Simulation summary

Crystal	Case	Method	Remark	QTAIM (Bader) charge of the reacting Si atom at the transition state [e]
amorphous SiO2 with 4.1 OH per nm²	reaction O-H* + Si(OMe)4 → O-Si(OMe)3* + MeOH (first ligand exchange), 1.45 nm² cell	r²SCAN+rVV10	one patch of a glass that a learned potential made	3.32